{"formula": "amorphous Si3N4 with 4.3 NH2 and 4.3 NH per nm²", "case": "reaction N-[C6H12BO2]* + HfCl4 → N-HfCl3* + [C6H12BO2]Cl at a full inhibitor layer of pinacolborane (bound by HBpin + H* → BC6H12O2* + H2; 1.7 per nm²), 1.16 nm² cell", "xc": "r2SCAN+rVV10", "remark": "an unconfirmed saddle; one patch of a glass that a learned potential made; the slab has a lower form", "Bader atomic charge of the N atom taking part in the reaction, at the transition state [e]": -1.76, "Bader atomic charge of the B atom taking part in the reaction, at the transition state [e]": 2.27, "Bader atomic charge of the Hf atom taking part in the reaction, at the transition state [e]": 2.53, "Bader atomic charge of the Cl atom taking part in the reaction, at the transition state [e]": -0.74}